1. bare α-quartz SiO2(0001), closed by siloxane bridges, gain peak (mostly the antisymmetric Si-O stretch of O bonded to two Si) in the infrared difference spectrum (after less before, reacting groups only, field normal to the surface, 20 cm-1 line width) of the step SiMe3(NMe2) → SiMe3* + NMe2*, 1.4 nm² cell: r²SCAN+rVV10 (remark: not checked against measurements; the product may have lower forms) infrared intensity gained (per cell, as that of one line of the same height) 190 km/mol
2. (0001)-oriented β-Si3N4 with 6.0 NH2 and 6.0 NH surface species per nm², gain peak (mostly the symmetric N-H stretch of weakly hydrogen-bonded NH2 bonded to Si) in the infrared difference spectrum (after less before, reacting groups only, field normal to the surface, 20 cm-1 line width) of the step N-H* + SiPh(OMe)3 → N-SiPh(OMe)2* + MeOH, 1.5 nm² cell: r²SCAN+rVV10 (remark: not checked against measurements; the product may have lower forms) infrared intensity gained (per cell, as that of one line of the same height) 14 km/mol
3. Si(100)-(2×1), with one H on each dimer atom, gain peak (mostly the antisymmetric C-H stretch of CH3 bonded to C) in the infrared difference spectrum (after less before, reacting groups only, field normal to the surface, 20 cm-1 line width) of the step Si-H* + Hf(NEt2)4 → Si-Hf(NEt2)3* + HNEt2, 1.2 nm² cell: r²SCAN+rVV10 (remark: not checked against measurements; the product may have lower forms) infrared intensity gained (per cell, as that of one line of the same height) 32 km/mol